DFT results

Task: estimate the ωB97X-D3(BJ) result for gaseous MnH2⁺ (quintet, rearranged, cation of: manganese dihydride).
Answer: shortest Mn-H distance 1.757 Å and H-Mn-H angle 27 degrees